Simulation summary

rev-vdW-DF2 gives the reaction Al(N(CH3)2)(dmap)* → Al(N(CH3)2)* + dmap* on Al-terminated Ni2Al3(10-11) (dmap: 1-dimethylamino-2-propoxide) a d(Al–O) at the transition state for the bond being cleaved of 2.69 Å, an absolute value of the transition-state imaginary frequency, frozen slab of 72 cm-1, a net Bader charge of the adsorbate at the transition state of -1.35 e and a ZPE(TS) − ZPE(reactant state) of -0.04 eV.